Computed values

* Ba₃P₂Se₄O₄ [P-1, #2]: r2SCAN+rVV10 separation between the STH level and the top of the valence band 0.72 eV, self-trapping energy EST of a hole 0.039 eV
* Hf₃Sr₂O₈ [C2/m, #12]: r2SCAN separation between the STH level and the top of the valence band 2.19 eV, self-trapping energy EST of a hole 0.796 eV
* PbSb2O6-type CaSb2O6 [P-31m]: r2SCAN separation between the STH level and the top of the valence band 1.97 eV, self-trapping energy EST of a hole 0.757 eV
* Al₄Si₂O₉HF₃ [Pc, #7]: r2SCAN separation between the STH level and the top of the valence band 2.49 eV, self-trapping energy EST of a hole 1.026 eV
* MgN₂O₆ [Pa-3, #205]: r2SCAN separation between the STH level and the top of the valence band 2.07 eV, self-trapping energy EST of a hole 0.971 eV
* Zr₂La₂O₇ [Fd-3m, #227]: r2SCAN separation between the STH level and the top of the valence band 1.74 eV, self-trapping energy EST of a hole 0.59 eV, energy level above the VBM of a hole self-trapped on O 1.74 eV
* V₂Ca₂O₇ [P-1, #2]: r2SCAN separation between the STH level and the top of the valence band 2.23 eV, self-trapping energy EST of a hole 0.707 eV
* AlAsO₄ [I-4, #82]: r2SCAN separation between the STH level and the top of the valence band 2.58 eV, self-trapping energy EST of a hole 1.028 eV
* Te2O5 [P21]: r2SCAN+rVV10 separation between the STH level and the top of the valence band 1.67 eV, self-trapping energy EST of a hole 0.41 eV
* Y2Si2O7 [P21/m]: r2SCAN separation between the STH level and the top of the valence band 2.53 eV, self-trapping energy EST of a hole 1.05 eV
* Cs2CaH4 [I4/mmm]: r2SCAN separation between the STH level and the top of the valence band 3.40 eV, self-trapping energy EST of a hole 0.77 eV
* La3SnO6 [R-3]: r2SCAN separation between the STH level and the top of the valence band 2.50 eV, self-trapping energy EST of a hole 1.431 eV
* RbYCdS3 [Cmcm]: r2SCAN+rVV10 separation between the STH level and the top of the valence band 1.24 eV, self-trapping energy EST of a hole 0.29 eV
* Ca₂PO₃N [Pnma, #62]: r2SCAN+rVV10 separation between the STH level and the top of the valence band 1.89 eV, self-trapping energy EST of a hole 0.708 eV
* GeSi₂O₆ [C2/c, #15]: r2SCAN separation between the STH level and the top of the valence band 2.15 eV, self-trapping energy EST of a hole 0.705 eV
* Te₂O₃F₂ [P-1, #2]: r2SCAN+rVV10 separation between the STH level and the top of the valence band 1.75 eV, self-trapping energy EST of a hole 0.60 eV
* Ruddlesden-Popper SnBa₂O₄: r2SCAN separation between the STH level and the top of the valence band 1.43 eV, self-trapping energy EST of a hole 0.44 eV
* Te₂SeO₇ [Pmn2₁, #31]: r2SCAN+rVV10 separation between the STH level and the top of the valence band 1.50 eV, self-trapping energy EST of a hole 0.432 eV
* witherite (BaCO3) [Pnma]: r2SCAN+rVV10 separation between the STH level and the top of the valence band 1.87 eV, self-trapping energy EST of a hole 0.788 eV
* SmK₂F₅ [Pnma, #62]: r2SCAN separation between the STH level and the top of the valence band 4.61 eV, self-trapping energy EST of a hole 1.89 eV, hole polaron migration barrier 0.429 eV
* InGa2AlO6 [C2/c]: r2SCAN separation between the STH level and the top of the valence band 1.66 eV, self-trapping energy EST of a hole 0.58 eV
* CNSF₅ [Pnma, #62]: r2SCAN+rVV10 separation between the STH level and the top of the valence band 3.73 eV, self-trapping energy EST of a hole 1.253 eV